| compound | space group | case | functional | remark | result |
|---|---|---|---|---|---|
| ilmenite-type MnNiO3 | - | neutral manganese vacancy, 40 atoms/cell | r²SCAN | - | net spin magnetisation per cell 7 μB; maximum local spin moment 2.437 μB |
| TiSiC2 | P63mc | neutral H interstitial, 32-atom cell | PBEsol | doubtful | net spin magnetisation per cell 0.009 μB; maximum local spin moment 0.001 μB |
| CdZnSe2 | R3m, No. 160 | gold replacing cadmium, 1/7 substitution | PBEsol | doubtful | net spin magnetisation per cell 0.000 μB; maximum local spin moment 0.000 μB |
| Sn5Si | P-3m1, No. 164 | neutral interstitial copper, 36 atoms/cell | PBEsol | doubtful | net spin magnetisation per cell 0.231 μB; maximum local spin moment 0.016 μB |
| open-framework Si (Si24) | - | neutral single vacancy (site 1 of 3), 60 atoms/cell | PBEsol | doubtful: the moment doesn't fit the electron count, so bands are partly filled on this k-mesh | net spin magnetisation per cell 0.626 μB; maximum local spin moment 0.099 μB |
| Mg2SiO4 | Fd-3m | Ga substituting for Si, 25% Ga | LAK | - | net spin magnetisation per cell 1 μB; maximum local spin moment 0.154 μB |
| MnS | I-4m2 | Ga substituting for Mn, 1 in 16 | r²SCAN | - | net spin magnetisation per cell 4 μB; maximum local spin moment 4.131 μB |
| Ga4AsP3 | P-43m, No. 215 | neutral arsenic vacancy, 32 atoms/cell | PBE | doubtful | net spin magnetisation per cell 0.329 μB; maximum local spin moment 0.025 μB |
| pre-perovskite PbTiO3 | I4/m | V substituting for Ti, 25% V | LDA | - | net spin magnetisation per cell 0.997 μB; maximum local spin moment 0.998 μB |
| HfZrO4 | P-4m2, No. 115 | bismuth replacing zirconium, 1/4 substitution | PBE | - | net spin magnetisation per cell 1 μB; maximum local spin moment 0.128 μB |
| GeSb2Se2Te2 | - | phosphorus replacing tellurium (site 1 of 2) in a sheet, 1/8 substitution | rVV10 | doubtful | net spin magnetisation per cell 0.098 μB; maximum local spin moment 0.010 μB |
| Mg5ZnO6 | C2/m | N substituting for O (next to 6 Mg), 1 in 12 | PBEsol | doubtful | net spin magnetisation per cell 1 μB; maximum local spin moment 0.607 μB |
| LiC | Immm, No. 71 | neutral lithium-on-carbon antisite, 32 atoms/cell | LDA | - | net spin magnetisation per cell 1 μB; maximum local spin moment 0.759 μB |
| defect chalcopyrite CdGa2Se4 | I-4 | Bi substituting for Cd, 1 in 5 | PBE | - | net spin magnetisation per cell 0.924 μB; maximum local spin moment 0.225 μB |
| WMoS2Se2 | P3m1, No. 156 | neutral sulfur-on-tungsten antisite, 24 atoms/cell | PBE | - | net spin magnetisation per cell 0.000 μB; maximum local spin moment 0.000 μB |
| Cs2NaBiF6 | P4/mmm, No. 123 | neutral fluorine vacancy (6-fold site), 30 atoms/cell | PBEsol | doubtful | net spin magnetisation per cell 0.116 μB; maximum local spin moment 0.018 μB |
| KNaLi2Se2 | P4mm, No. 99 | phosphorus replacing selenium (site 1 of 2), 6.25% P-doped, under +1% (001) epitaxial strain | RPBE+D3 | - | net spin magnetisation per cell 1 μB; maximum local spin moment 0.235 μB |
| matlockite-type BaFCl | - | sulfur replacing chlorine, 1/8 substitution | r²SCAN | - | net spin magnetisation per cell 0.999 μB; maximum local spin moment 0.515 μB |
| Ba2ZrTiO6 | Fm-3m, No. 225 | neutral barium vacancy, 30 atoms/cell | PBE | - | net spin magnetisation per cell 1.986 μB; maximum local spin moment 0.126 μB |
| BiTeI | P63mc | S substituting for I, 1 in 8 | PBE+D3 | doubtful: the moment doesn't fit the electron count, so bands are partly filled on this k-mesh | net spin magnetisation per cell 0.889 μB; maximum local spin moment 0.305 μB |
| InAl5Sb6 | C222, No. 21 | neutral aluminum vacancy (site 2 of 3), 24 atoms/cell | PBEsol | doubtful | net spin magnetisation per cell 0.254 μB; maximum local spin moment 0.020 μB |
| Ge4Te3Se | - | Sb substituting for Te (site 2 of 2) in a sheet, 16.7% Sb | PW91 | doubtful | net spin magnetisation per cell 0.019 μB; maximum local spin moment 0.006 μB |
| GaAlAs2 | P3m1, No. 156 | neutral interstitial hydrogen, 36 atoms/cell | PBEsol | doubtful | net spin magnetisation per cell 0.373 μB; maximum local spin moment 0.042 μB |
| K2CdSiSe4 | I-4, No. 82 | bismuth replacing cadmium, 1/4 substitution | PBE | - | net spin magnetisation per cell 1 μB; maximum local spin moment 0.279 μB |
| 4H-BaMnO3 | P63/mmc | neutral Ba vacancy (site 2 of 2), 40-atom cell | PBEsol | not the ground state | net spin magnetisation per cell 22 μB; maximum local spin moment 2.275 μB |
| MgCdZnO3 | P3m1, No. 156 | phosphorus replacing oxygen (next to 3 Cd and 1 Mg), 1/18 substitution | PBEsol | - | net spin magnetisation per cell 1.08 μB; maximum local spin moment 0.346 μB |
| wurtzite AlN | - | neutral aluminum vacancy, 36 atoms/cell | PBE0@PBE | doubtful | net spin magnetisation per cell 3 μB |
| HfTiO4 | P21/m, No. 11 | phosphorus replacing oxygen (next to 1 Ti), 1/32 substitution | r²SCAN | - | net spin magnetisation per cell 1 μB; maximum local spin moment 0.159 μB |
| B2Te5 | I4/m, No. 87 | germanium replacing boron, 1/8 substitution | PBEsol | doubtful | net spin magnetisation per cell 0.432 μB; maximum local spin moment 0.055 μB |
| In2YAlN4 | P3m1, No. 156 | neutral indium vacancy (site 2 of 2), biaxially strained by +1.5% in the (0001) plane (ordered-cell indices), supercell of 32 atoms | LDA | - | net spin magnetisation per cell 3 μB; maximum local spin moment 0.738 μB |
| BiSbBr6 | R3, No. 146 | silicon replacing bismuth, 1/4 substitution | PBE+D3(BJ) | doubtful | net spin magnetisation per cell 0.997 μB |
| delafossite YCuO2 | R-3m | Pb substituting for Cu, 1 in 7 | PBE | - | net spin magnetisation per cell 0.999 μB; maximum local spin moment 0.335 μB |